First-principles data

With r2SCAN, we obtain for orthorhombic ScSn (space group Cmcm, #63) (remark: without LO-TO splitting) a highest zone-center phonon frequency of 228 cm-1. Calculations on tetragonal In3P2As (space group P-4m2, #115) with PBEsol yield a lowest optical phonon at the zone centre (negative if imaginary) of 41.07 cm⁻¹, a mean lattice thermal conductivity at 300 K of 26.38 W/(m K), a lattice thermal conductivity across the c axis at 300 K of 28.65 W/(m K), a lattice thermal conductivity along the c axis at 300 K of 21.86 W/(m K) and a mean lattice thermal conductivity at 300 K with a single isotope of each element of 26.46 W/(m K). With r2SCAN, we obtain for CuScSe2 (space group P4/mmm) a volume of 19.4 Å³/atom. With AM05, we obtain for monoclinic SrCa2PbTeSe3 (space group Pm, #6) a formation energy of -1.52 eV/atom. Calculations on KBrCl2 (space group R-3m) (+1.5% shear strain between [1-100] and [0001]) with HSE06 yield a computed smallest direct gap of 4.004 eV, an energy relative to the unstrained cell of 0.014 meV/atom and a shear stress of 0.008 GPa. Calculations on tetragonal Ru2CuZn (space group P4mm, #99) with PET-MAD-S 1.6 (machine-learned potential) yield a bulk modulus of 181 GPa. With PBEsol, we obtain for tetragonal HfAg2 (space group P4/nmm, #129) a volume of 18.3 Å³/atom. Calculations on AgH4WNS4 (space group I-4) with SCAN+rVV10 yield a volume of 16.5 Å³/atom. With TM, we obtain for tetragonal FeCo2PtN (space group P4/mmm, #123) a formation energy of -0.12 eV/atom. Calculations on orthorhombic LiSb3O4Br2 (space group Amm2, #38) (constrained to the LiSb3O4Cl2 lattice) with r2SCAN yield a mean distance to the nearest neighbour of 2.320 Å and a mean distance from the Br site to its first shell of neighbours of 3.493 Å. With PBEsol, we obtain for tetragonal RbNaS (space group P4/nmm, #129) (-1% uniaxial deformation along [001]) (remark: without LO-TO splitting) a highest zone-center phonon frequency of 223 cm-1. Calculations on fcc Pt (+1% uniaxial deformation along [111]) with PET-MAD-S 1.6 (machine-learned potential) yield an energy relative to the unstrained cell of 0.507 meV/atom and a uniaxial stress, positive in tension of 1.041 GPa.